First-principles data

Crystal  Space group  System  Method  Remark  Result
CdPt<sub>2</sub>Sr<sub>2</sub>  Immm, No. 71  (100) surface plane, 9.1 Å thick film  PBE  doubtful  density of states within about 0.2 eV of the Fermi level 0.447 states/eV per atom
Cu<sub>2</sub>Ni  Fm-3m, No. 225  manganese atom occupying a nickel lattice site, sublattice concentration 1/8  PBEsol  doubtful: it includes the strain energy of another functional's geometry  substitution energy 0.55 eV
Fe3Co2Ni  P4/mmm  Pt substituting for Fe (next to 4 Co, 6 Fe and 4 Ni), 16.7% Pt  LDA  -  density of states within about 0.4 eV of the Fermi level 0.979 states/eV per atom; spin polarisation near the Fermi level -53.86 %; net spin moment of the cell 21.71 μB; largest spin moment on one atom 2.843 μB
Hf<sub>3</sub>S<sub>2</sub>Se<sub>2</sub>Te<sub>2</sub>  C2/m, No. 12  2D form, 2-layer stack  LDA  doubtful  density of states within about 0.2 eV of the Fermi level 0.154 states/eV per atom